Computed values

Formula  Symmetry  System  Method  Remark  Highest Γ-point phonon frequency [cm-1]
Ti2Si3C5  P3m1, trigonal  -  MACE-MPA-0 (machine-learned potential)  without LO-TO splitting  703
hafnium niobium nitride (Hf5NbN6)  P-3m1, trigonal  -  MACE-MPA-0 (machine-learned potential)  without LO-TO splitting  467
ordered Ge0.125Si0.875  Cm, monoclinic  under an applied pressure of 0.5 GPa  PET-MAD-S 1.6 (machine-learned potential)  without LO-TO splitting  507
SbAlPAs  Cc, monoclinic  -  PET-OMat-S (machine-learned potential)  doubtful: it relaxed to a cell whose proportions differ from the given one's by over 8%; without LO-TO splitting  395